First-principles data

formula  symmetry  case  method  remark  result
a single Mo adatom on two layers of pseudomorphic Pt on Ir(111)  -  -  RPBE  the same calculation in r2SCAN+rVV10 missed its lab check on metal adatoms; functionals disagree on its spin; the added element's arrangement is assumed  adsorption energy relative to the free atom (negative = bound) -3.400 eV
gas-phase dissociative electron attachment e⁻ + SbHMe2 → SbHMe⁻ + CH3  -  -  ωB97M-V//ωB97X-D3(BJ)  not checked against measurements  E_th (thermochemical, 0 K) 1.39 eV
free-standing (101) slab of polar orthorhombic (Pca21) Hf0.5Zr0.5O2 with 8 cation layers  -  polar c axis, alternating Hf/Zr planes, Cl⁻ and H⁺ added to the positive and negative faces respectively, 1 of each per 37 Å² surface cell  r2SCAN+rVV10  not checked against measurements  ECoN in cation layer 1 (numbered from the positive face of the polarization) 5.1; ECoN in cation layer 2 (numbered from the positive face of the polarization) 6.7; ECoN in cation layer 3 (numbered from the positive face of the polarization) 6.8; ECoN in cation layer 4 (numbered from the positive face of the polarization) 6.8; ECoN in cation layer 5 (numbered from the positive face of the polarization) 6.8; ECoN in cation layer 6 (numbered from the positive face of the polarization) 6.8
gas-phase dissociative ionization e⁻ + BH2(OEt) → BH(OEt) + H⁺ + 2 e⁻  -  -  CCSD(T)//ωB97X-D3(BJ)  not checked against measurements  E_th (thermochemical, 0 K) 18.03 eV
individual Nb atom on a free-standing 1H-TaS2 membrane with a single-atom Ta vacancy  -  -  RPBE on rev-vdW-DF2 geometries  the same calculation in r2SCAN+rVV10 missed its lab check  adsorption energy at the most stable site, relative to the isolated atom (positive = bound) 11.77 eV; energy relative to an adatom on the pristine sheet at its deepest site -5.96 eV
GaAs  F-43m  coherent twin boundary on (111), a rotation twin, under 3% tensile strain along the plane's normal, counting the work against that constant stress  HSE06 on r2SCAN geometries  not checked against measurements  planar fault energy 16.6 mJ/m²
sinoite (Si2N2O)  -  hydrogen interstitial defect next to a nitrogen-site vacancy (H_i–V_N), charge -1, spin 1/2, about C1 symmetry, nucleus: Si with 1 O at 1.63 Å and 3 N at 1.72 to 1.73 Å, 3.13 Å from the atom with the most spin  PBEsol on HSE06 geometries  this charge is never the stable one  site spin magnetisation (Voronoi-cell integration) 0.016 electrons
HCOOH adsorbed on the Ru(0001) surface at an ethylbenzene precoverage of 1.3 nm⁻²  -  1.59 nm² cell, PhEt: ethylbenzene  rev-vdW-DF2  this method missed its lab check on clean surfaces; the clean surface's cell may differ in width  ΔE_ads relative to the clean surface (positive = weaker adsorption) 0.11 eV
a-InGaZnO (In:Ga:Zn = 3:2:1)  -  In atom (bonded to 6 O; 3.82 Å from the defect) at interstitial H (charge -1; as a hydroxyl; nearest metals Zn at 2.5 Å, Ga at 2.5 Å, In at 2.7 Å, In at 2.8 Å and Ga at 3.0 Å)  r2SCAN  such values missed their lab check, which had only other elements; a learned potential made the glass; metals trap two of the electrons, and in HSE06 such forms are almost never as stable as charge +1  ¹¹⁵In C_Q 173 MHz; η (EFG) 0.67
CaCu5-type SrCu5  P6/mmm  r2SCAN structure  r2SCAN + Boltzmann transport with a constant mean free path  this method missed its lab check; a component's sign depends on the scattering that is assumed  weak-field ordinary Hall coefficient at 295 K with the magnetic field along the a axis -0.449 ×10⁻¹⁰ m³/C; low-field ordinary Hall coeff. (295 K, B ∥ c, n-type negative) -2.75 ×10⁻¹⁰ m³/C; low-field ordinary Hall constant at 295 K, averaged over field directions (positive if hole-like) -1.22 ×10⁻¹⁰ m³/C
B substituting for Si at the Σ11 (113)[1-10] symmetric tilt grain boundary in fluorite NiSi2  -  one solute atom per 0.72 nm²  RPBE  not checked against measurements  change in ideal work of separation per segregant atom, Rice-Wang thermodynamic model, segregant at its most favourable site on either fracture surface (negative if embrittling) 0.58 eV
diamond (C)  -  carbon interstitial next to arsenic on a lattice site (C_i–As_C), charge 0, Cs symmetry, local vibrational mode: the 2nd highest of 4 found about its light atoms, mostly of atoms other than the defect's C  RPBE at r2SCAN's lattice  the defect's name may not fit its relaxed structure; the defect has a further local mode, which wasn't calculated  harmonic vibrational frequency 1619 cm-1
technetium–cesium neutral-atom pair in isolation  -  lowest electronic state found, relative to the separated-atom limit  scalar-relativistic PBE0  not checked against measurements  interaction energy at a separation of 0.35 Å 8857.5 eV; interaction energy at a separation of 0.4 Å 6111.9 eV; interaction energy at a separation of 0.45 Å 4411.3 eV; interaction energy at a separation of 0.5 Å 3278.3 eV; interaction energy at a separation of 0.6 Å 1871.2 eV; interaction energy at a separation of 0.7 Å 1084.0 eV
amorphous In-Zn oxide (In:Zn = 1:3)  -  Zn atom (bonded to 4 O at 1.88 to 2.10 Å), defect-free, quenched sample 3  HSE06 on r2SCAN geometries  such values missed their lab check; a learned potential made the glass  nuclear quadrupole coupling constant C_Q of ⁶⁷Zn -26.3 MHz
clean (100)-oriented TiN surface  -  reaction Hhfac → hfac* + H* (by O-H scission, with the H going to the surface's N; Hhfac = hexafluoroacetylacetone (enol)), surface cell area 1.16 nm²  RPBE//r2SCAN+rVV10  not checked against measurements  reaction energy to the adsorbed products, relative to the separated reactants 0.03 eV
decomposition of adsorbed Ru(CH3C(CH2)CH3)F4 into adsorbed RuF4 and adsorbed CH3C(CH2)CH3 on the Al-terminated (100) surface of RuAl  -  -  optB88-vdW//rev-vdW-DF2  this method puts whole depositions too far uphill  ΔE of reaction with adsorbates at infinite separation 0.38 eV
Co(EtCp) adsorbed on Co(0001)  -  -  rev-vdW-DF2  -  shortest bond from adsorbate Co to surface Co 2.26 Å; largest C-C bond length inside the adsorbate 1.52 Å; longest Co–C bond in the adsorbed species 2.13 Å
diamond cubic Si  -  boron-vacancy complex (VSi–BSi), ground-state structure at each charge state q  HSE06  it may have changed its form  change in defect formation energy at -1% strain under uniaxial stress along [110] for charge state +1, most favorable orientation, Fermi level at the VBM -83 meV
helium–tantalum neutral-atom pair in isolation  -  lowest electronic state found, relative to the separated-atom limit  scalar-relativistic Hartree-Fock  not checked against measurements; lacks spin-orbit coupling, which matters here  interaction energy at a separation of 3.25 Å 0.083 eV
loss of a C atom from CCN* to the Ni/Si-terminated NiSi(111) surface, leaving CN* + C*  -  -  rev-vdW-DF2  not checked against measurements; the surface itself rearranges  ΔE of reaction with adsorbates at infinite separation 0.81 eV
the Al vacancy on Al-terminated CsCl-type RhAl(210)  -  ideal cut, lowest-energy termination  RPBE  the same calculation in r2SCAN missed its lab check on pure metals' adatoms  migration energy E_m for motion along [001] 1.15 eV; activation energy for diffusion along [001] (formation + migration), stoichiometric crystal at 300 °C 1.45 eV; E_m⊥, migration barrier perpendicular to the [001] direction 2.05 eV; effective diffusion barrier across [001], formation energy plus migration barrier, stoichiometric crystal at 300 °C 2.36 eV
the reaction COH* → CO* + H* on Si-terminated Mo5Si3(110)  -  -  r2SCAN+rVV10//rev-vdW-DF2  the same calculation in rev-vdW-DF2 missed its lab check  activation energy from the adsorbed reactant 1.17 eV
anatase (TiO2)  -  chromium-for-titanium substitution (CrTi), ground-state structure at each charge state q  r2SCAN  the supercell may bias an open shell's anisotropy; not checked against measurements  lowest principal value of the defect elastic dipole, q = +1, Fermi energy at the valence-band maximum (expansion positive) -5.6 eV; middle eigenvalue of the elastic dipole tensor, charge state +1, E_F at the valence band maximum (positive for lattice expansion) -1.1 eV; most positive principal value of the elastic dipole tensor for charge state +1, Fermi level pinned at the VBM (positive for an expansive defect) -0.4 eV
α-cristobalite SiO2(101) with 4.9 single silanols per nm²  -  ordered monolayer of the aminosilane C10H17NSi (O-H* + R-SiMe2(NMe2) → O-SiMe2R* + HNMe2, R = phenyl), 2.45 molecules per nm², 2 per cell  optB88-vdW on rev-vdW-DF2 geometries  this kind of calculation missed its lab check; such changes were mostly too negative  coating-induced vacuum level shift without band bending -0.80 eV
an isolated pair of neutral C and Bi atoms  -  lowest electronic state found  scalar-relativistic r2SCAN  -  energy of the next electron configuration found above the lowest at 0.2 Å separation 0.88 eV; energy of the next electron configuration found above the lowest at 0.25 Å separation 0.76 eV; energy of the next electron configuration found above the lowest at 0.3 Å separation 1 eV; energy of the next electron configuration found above the lowest at 0.8 Å separation 0.36 eV; energy of the next electron configuration found above the lowest at 0.9 Å separation 0.55 eV; energy of the next electron configuration found above the lowest at 2 Å separation 0.53 eV
amorphous Al2O3 with 7.2 OH per nm²  -  reaction O-[C3H9Si]* + MoF6 → O-MoF5* + [C3H9Si]F at a full inhibitor layer of (dimethylamino)trimethylsilane (bound by SiMe3(NMe2) + H* → SiC3H9* + C2H7N; 2.7 per nm²), 1.11 nm² cell, gas at 10 Pa  transition-state theory on HSE06-D3(BJ)//r2SCAN+rVV10  not checked against measurements; one patch of a glass that a learned potential made; the slab has a lower form; with estimated vibrations  activation energy for reaction out of the adsorbed state from the Arrhenius equation at 400 °C 1.21 eV; decadic logarithm of the rate coefficient in s⁻¹ for reaction out of the adsorbed state at 400 °C 1.2; lg(k_rev/s⁻¹), T = 400 °C -1.6; log10 of the reactive sticking probability at 400 °C -11.4
t-phase (P42/nmc) ZrO2 with Gd and Ga dopants on 6.25% and 6.25% of the cation sites and compensating vacancies on 3.12% of the O sublattice  -  cell and ions relaxed to zero stress, single Zr28Gd2Ga2O62 SQS cell  PBEsol  not checked against measurements  one third of the trace of the optical dielectric tensor 5.42
hydrogen–barium neutral-atom pair in isolation  -  lowest electronic state found, relative to the separated-atom limit  scalar-relativistic Hartree-Fock  not checked against measurements  interaction energy at a separation of 1.2 Å 7.535 eV; interaction energy at a separation of 1.3 Å 4.896 eV; interaction energy at a separation of 1.4 Å 2.999 eV; interaction energy at a separation of 1.5 Å 1.604 eV; interaction energy at a separation of 1.6 Å 0.570 eV; interaction energy at a separation of 1.8 Å -0.755 eV
gas-phase DEA reaction TaOF3 + e⁻ → TaF3 + O⁻  -  -  ωB97M-V//ωB97X-D3(BJ)  not checked against measurements  E_th (thermochemical, 0 K) 6.30 eV
S in place of one Al atom 2.1 Å below the Al/Ni-terminated NiAl(110) surface  -  -  rev-vdW-DF2  this method missed its lab check on pure metals  substitutional formation energy E_f (μ_S from gaseous H2S minus H2, μ_Al from bulk solid Al) 1.94 eV; segregation energy E_seg with respect to the same type of site at a depth of 4.2 Å (negative if this site is favoured) -0.31 eV
freestanding polar orthorhombic (Pmn2_1) HfO2 (011) slab with 5 cation layers  -  indexed on a 3.4 × 5.1 × 3.8 Å cell, with 1 × (OH⁻ added on the positive face and H⁺ added on the negative face) per 43 Å² cell, faces named by its polarization as cut  PBEsol on r2SCAN+rVV10 geometries  not checked against measurements; the film left that phase as it relaxed, and what it became depends on the search; rough, as the bare film leaves this phase  reaction energy relative to the bare film per pair of charges added to the surfaces, with uptake of H2O (negative if favorable) -0.095 eV
interstitial H in amorphous In-Ga-O with an In/Ga atomic ratio of 1/5  -  180-atom cell, configuration 5  HSE06 (relaxed in HSE06) + transition-state theory with r2SCAN prefactors  a learned potential made the glass; the activation energy is too high, to judge by measurements  common logarithm of the defect's diffusion coefficient in cm² s⁻¹, charge state +1, 100 °C -17.4; common logarithm of the defect's diffusion coefficient in cm² s⁻¹, charge state +1, 200 °C -14.0; common logarithm of the defect's diffusion coefficient in cm² s⁻¹, charge state +1, 300 °C -11.8; common logarithm of the defect's diffusion coefficient in cm² s⁻¹, charge state +1, 400 °C -10.4